Simulation summary

amorphous In-Ga-Zn oxide (In:Ga:Zn = 2:1:3), O atom (bonded to 1 In and 3 Zn at 1.95 to 2.27 Å), defect-free, quenched sample 1; r2SCAN (remark: such values missed their lab check; a learned potential made the glass); C_Q (e²qQ/h) of ¹⁷O 5.04 MHz; EFG tensor asymmetry 0.37
a-In–Ga–Zn–O with cation ratio In:Ga:Zn = 2:1:1, O atom (bonded to 3 In at 2.06 to 2.11 Å), defect-free, quenched sample 7; r2SCAN (remark: such values missed their lab check; a learned potential made the glass); C_Q (e²qQ/h) of ¹⁷O 5.60 MHz; EFG tensor asymmetry 0.40
a-In–Ga–Zn–O with cation ratio In:Ga:Zn = 5:1:3, O atom (bonded to 4 In at 2.12 to 2.19 Å), defect-free, quenched sample 4; r2SCAN (remark: such values missed their lab check; a learned potential made the glass); C_Q (e²qQ/h) of ¹⁷O 2.60 MHz; EFG tensor asymmetry 0.69
a-In–Ga–Zn–O with cation ratio In:Ga:Zn = 1:3:2, O atom (neighbours Ga at 1.84 Å (which has 4 O), Zn at 1.90 Å (3 O), Zn at 2.13 Å (4 O), In at 2.37 Å (6 O); 3.01 Å from the defect) at an O vacancy (charge +2; the missing O was bonded to 1 In, 1 Ga and 1 Zn; nearest metals Zn at 2.4 Å, In at 2.9 Å, Ga at 3.2 Å, Ga at 3.3 Å and Ga at 3.4 Å); r2SCAN (remark: such values missed their lab check; a learned potential made the glass); C_Q (e²qQ/h) of ¹⁷O -3.88 MHz; EFG tensor asymmetry 0.69
low-density amorphous InGaZnO4 (4.75 g/cm³), O atom (bonded to 1 In, 1 Ga and 1 Zn; 2.86 Å from the defect) at interstitial H (charge -1; as H on metal; nearest metals Ga at 1.6 Å, In at 2.2 Å, Zn at 3.5 Å, Zn at 3.8 Å and In at 4.0 Å); LAK on r²SCAN geometries (remark: such values missed their lab check; a learned potential made the glass; usually not the lowest form at this charge); C_Q (e²qQ/h) of ¹⁷O 4.53 MHz
amorphous In-Ga-Zn oxide (In:Ga:Zn = 3:2:1), O atom (bonded to 3 In and 1 Ga; 3.03 Å from the defect) at interstitial H (charge +1; as a hydroxyl; nearest metals In at 2.6 Å, Ga at 2.6 Å, In at 2.8 Å, In at 3.1 Å and In at 3.1 Å); LAK on r²SCAN geometries (remark: such values missed their lab check; a learned potential made the glass; includes a lasting rearrangement of the glass); C_Q (e²qQ/h) of ¹⁷O -2.72 MHz
a-In–Ga–Zn–O with cation ratio In:Ga:Zn = 1:3:6, O atom (neighbours Ga at 1.83 Å (which has 3 O), Zn at 2.04 Å (4 O), Zn at 2.12 Å (4 O), Zn at 2.21 Å (3 O); 2.49 Å from the defect) at an O vacancy (charge 0; the missing O was bonded to 1 Ga and 3 Zn; nearest metals Zn at 1.4 Å, Zn at 1.6 Å, Zn at 2.0 Å, Ga at 2.5 Å and Zn at 2.9 Å); HSE06 on r²SCAN geometries (remark: such values missed their lab check; a learned potential made the glass); C_Q (e²qQ/h) of ¹⁷O -4.97 MHz; EFG tensor asymmetry 0.33
a-In–Ga–Zn–O with cation ratio In:Ga:Zn = 2:2:1, O atom (bonded to 1 In, 1 Ga and 2 Zn; 3.87 Å from the defect) at interstitial H (charge +1; as a hydroxyl; nearest metals Ga at 2.5 Å, Ga at 2.5 Å, In at 2.6 Å, Ga at 2.7 Å and In at 3.1 Å); HSE06 on r²SCAN geometries (remark: such values missed their lab check; a learned potential made the glass); C_Q (e²qQ/h) of ¹⁷O 2.03 MHz
a-In–Ga–Zn–O with cation ratio In:Ga:Zn = 4:2:3, O atom (bonded to 1 In, 1 Ga and 2 Zn at 1.85 to 2.28 Å), defect-free, quenched sample 5; HSE06 on r²SCAN geometries (remark: such values missed their lab check; a learned potential made the glass); C_Q (e²qQ/h) of ¹⁷O 2.87 MHz
amorphous In2O3, O atom (bonded to 3 In at 2.08 to 2.11 Å), defect-free, quenched sample 1; r²SCAN with semicore states (remark: such values missed their lab check; a learned potential made the glass); C_Q (e²qQ/h) of ¹⁷O 4.51 MHz
a-In–Ga–Zn–O with cation ratio In:Ga:Zn = 2:1:2, O atom (bonded to 3 In at 2.12 to 2.18 Å), defect-free, quenched sample 1; LAK on r²SCAN geometries (remark: such values missed their lab check; a learned potential made the glass); C_Q (e²qQ/h) of ¹⁷O 4.68 MHz
amorphous In-Ga-Zn oxide (In:Ga:Zn = 1:1:2), O atom (bonded to 2 In, 1 Ga and 1 Zn; 3.90 Å from the defect) at interstitial H (charge +1; as a hydroxyl; nearest metals Ga at 2.4 Å, Ga at 2.6 Å, In at 2.8 Å, Zn at 3.1 Å and In at 3.3 Å); r2SCAN (remark: such values missed their lab check; a learned potential made the glass); C_Q (e²qQ/h) of ¹⁷O -3.77 MHz; EFG tensor asymmetry 0.47
a-In–Ga–Zn–O with cation ratio In:Ga:Zn = 2:3:1, O atom (bonded to 3 Ga at 1.90 to 1.91 Å), defect-free, quenched sample 1; r2SCAN (remark: such values missed their lab check; a learned potential made the glass); C_Q (e²qQ/h) of ¹⁷O 6.23 MHz; EFG tensor asymmetry 0.23
amorphous In-Ga oxide (In:Ga = 1:1), O atom (bonded to 4 In at 2.10 to 2.32 Å), defect-free, quenched sample 4; HSE06 on r²SCAN geometries (remark: such values missed their lab check; a learned potential made the glass; the sign means little, as η is near 1); C_Q (e²qQ/h) of ¹⁷O -1.56 MHz
amorphous In-Ga-O with In:Ga = 1:2, O atom (bonded to 2 In and 2 Ga; 2.32 Å from the defect) at an O vacancy (charge 0; the missing O was bonded to 1 In and 2 Ga; nearest metals Ga at 1.4 Å, Ga at 2.0 Å, In at 2.1 Å, Ga at 3.4 Å and Ga at 3.4 Å); r2SCAN (remark: such values missed their lab check; a learned potential made the glass); C_Q (e²qQ/h) of ¹⁷O -4.30 MHz; EFG tensor asymmetry 0.45
a-In–Ga–Zn–O with cation ratio In:Ga:Zn = 4:1:1, O atom (bonded to 3 In; 3.81 Å from the defect) at interstitial H (charge -1; as a hydroxyl; nearest metals Zn at 2.5 Å, In at 2.8 Å, In at 2.8 Å, Ga at 3.0 Å and Ga at 3.1 Å); r2SCAN (remark: such values missed their lab check; a learned potential made the glass; it may ionize in a larger cell; metals trap two of the electrons, and in HSE06 such forms are almost never as stable as charge +1); C_Q (e²qQ/h) of ¹⁷O 5.09 MHz; EFG tensor asymmetry 0.35
amorphous In-Zn-O with In:Zn = 1:1, O atom (bonded to 3 In and 1 Zn; 3.93 Å from the defect) at an O vacancy holding two H (charge 0; as two H on metals; the missing O was bonded to 4 In; nearest metals In at 2.1 Å, In at 2.2 Å, In at 2.2 Å, In at 2.3 Å and Zn at 3.5 Å); LAK on r²SCAN geometries (remark: such values missed their lab check; a learned potential made the glass); C_Q (e²qQ/h) of ¹⁷O 1.54 MHz
amorphous Ga-Zn oxide (Ga:Zn = 2:1), O atom (bonded to 3 Ga; 2.88 Å from the defect) at an O vacancy holding one H (charge +1; as H on metal; the missing O was bonded to 2 Ga and 1 Zn; nearest metals Ga at 1.8 Å, Zn at 2.2 Å, Ga at 2.8 Å, Ga at 3.1 Å and Ga at 3.3 Å); LAK on r²SCAN geometries (remark: such values missed their lab check; a learned potential made the glass); C_Q (e²qQ/h) of ¹⁷O 5.76 MHz
amorphous Ga-Zn-O with Ga:Zn = 1:5, O atom (bonded to 4 Zn; 3.08 Å from the defect) at interstitial H (charge -1; as H on metal; nearest metals Zn at 1.6 Å, Zn at 1.8 Å, Zn at 1.9 Å, Zn at 3.3 Å and Zn at 3.4 Å); HSE06 on r²SCAN geometries (remark: such values missed their lab check; a learned potential made the glass; usually not the lowest form at this charge); C_Q (e²qQ/h) of ¹⁷O 1.56 MHz
amorphous In-Ga oxide (In:Ga = 2:1), O atom (bonded to 2 In and 1 Ga at 1.85 to 2.10 Å), defect-free, quenched sample 1; r2SCAN (remark: such values missed their lab check; a learned potential made the glass); C_Q (e²qQ/h) of ¹⁷O 5.43 MHz; EFG tensor asymmetry 0.27
amorphous In-Ga oxide (In:Ga = 3:1), O atom (bonded to 3 In; 2.67 Å from the defect) at an O vacancy holding one H (charge +1; as H on metal; the missing O was bonded to 3 In and 1 Ga; nearest metals Ga at 1.8 Å, In at 2.3 Å, In at 2.4 Å, In at 2.8 Å and In at 3.7 Å); HSE06 on r²SCAN geometries (remark: such values missed their lab check; a learned potential made the glass); C_Q (e²qQ/h) of ¹⁷O 5.65 MHz
amorphous In-Zn-O with In:Zn = 1:2, O atom (bonded to 1 In and 3 Zn; 2.64 Å from the defect) at interstitial H (charge +1; as a hydroxyl; nearest metals Zn at 2.5 Å, In at 2.5 Å, In at 2.7 Å, In at 2.7 Å and In at 2.8 Å); HSE06 on r²SCAN geometries (remark: such values missed their lab check; a learned potential made the glass); C_Q (e²qQ/h) of ¹⁷O -2.96 MHz
a-In–Ga–Zn–O with cation ratio In:Ga:Zn = 5:1:6, O atom (bonded to 1 In and 3 Zn at 1.93 to 2.11 Å), defect-free, quenched sample 3; HSE06 on r²SCAN geometries (remark: such values missed their lab check; a learned potential made the glass); C_Q (e²qQ/h) of ¹⁷O 1.04 MHz
amorphous In-Zn oxide (In:Zn = 1:5), O atom (bonded to 1 In and 3 Zn; 3.50 Å from the defect) at an O vacancy holding two H (charge 0; as two H on metals; the missing O was bonded to 3 In; nearest metals In at 2.0 Å, In at 2.3 Å, In at 2.8 Å, Zn at 3.5 Å and Zn at 3.6 Å); LAK on r²SCAN geometries (remark: such values missed their lab check; a learned potential made the glass); C_Q (e²qQ/h) of ¹⁷O 2.60 MHz
amorphous In-Zn oxide (In:Zn = 2:1), O atom (bonded to 2 In and 1 Zn; 3.90 Å from the defect) at interstitial H (charge -1; as a hydroxyl; nearest metals In at 2.5 Å, Zn at 2.6 Å, In at 2.7 Å, In at 2.9 Å and In at 2.9 Å); HSE06 on r²SCAN geometries (remark: such values missed their lab check; a learned potential made the glass; it may ionize in a larger cell; metals trap two of the electrons, and in HSE06 such forms are almost never as stable as charge +1; includes a lasting rearrangement of the glass); C_Q (e²qQ/h) of ¹⁷O 5.63 MHz
a-In–Ga–Zn–O with cation ratio In:Ga:Zn = 1:1:4, O atom (bonded to 1 In and 3 Zn at 1.98 to 2.05 Å), defect-free, quenched sample 3; LAK on r²SCAN geometries (remark: such values missed their lab check; a learned potential made the glass); C_Q (e²qQ/h) of ¹⁷O 1.78 MHz
amorphous Ga-Zn oxide (Ga:Zn = 5:1), O atom (bonded to 3 Ga at 1.84 to 1.88 Å) (the higher in coupling of 2 such), defect-free, quenched sample 1; LAK on r²SCAN geometries (remark: such values missed their lab check; a learned potential made the glass); C_Q (e²qQ/h) of ¹⁷O 5.86 MHz
amorphous Ga2O3, O atom (bonded to 3 Ga; 2.28 Å from the defect) at an O vacancy holding one H (charge -1; as H on metal; the missing O was bonded to 3 Ga; nearest metals Ga at 1.7 Å, Ga at 1.8 Å, Ga at 2.5 Å, Ga at 3.0 Å and Ga at 3.7 Å); LAK on r²SCAN geometries (remark: such values missed their lab check; a learned potential made the glass; metals trap two of the electrons, and in HSE06 such forms are almost never as stable as charge +1); C_Q (e²qQ/h) of ¹⁷O 5.07 MHz
a-In–Ga–Zn–O with cation ratio In:Ga:Zn = 10:1:1, O atom (bonded to 4 In; 3.44 Å from the defect) at an O vacancy (charge 0; the missing O was bonded to 2 In and 1 Ga; nearest metals In at 1.7 Å, In at 1.8 Å, Ga at 2.2 Å, In at 3.6 Å and Zn at 3.8 Å); HSE06 on r²SCAN geometries (remark: such values missed their lab check; a learned potential made the glass; it may ionize in a larger cell); C_Q (e²qQ/h) of ¹⁷O -3.26 MHz
amorphous In-Zn-O with In:Zn = 1:3, O atom (bonded to 1 In and 3 Zn; 3.27 Å from the defect) at interstitial H (charge +1; as a hydroxyl; nearest metals Zn at 2.5 Å, Zn at 2.5 Å, Zn at 2.5 Å, Zn at 2.6 Å and Zn at 2.7 Å); LAK on r²SCAN geometries (remark: such values missed their lab check; a learned potential made the glass); C_Q (e²qQ/h) of ¹⁷O -2.12 MHz
a-In–Ga–Zn–O with cation ratio In:Ga:Zn = 1:2:1, O atom (bonded to 1 In and 3 Zn; 2.46 Å from the defect) at an O vacancy holding two H (charge 0; as two H on metals; the missing O was bonded to 1 In, 2 Ga and 1 Zn; nearest metals Ga at 1.8 Å, Ga at 2.1 Å, In at 2.1 Å, Zn at 2.6 Å and Zn at 3.6 Å); r2SCAN (remark: such values missed their lab check; a learned potential made the glass); C_Q (e²qQ/h) of ¹⁷O 1.66 MHz; EFG tensor asymmetry 0.36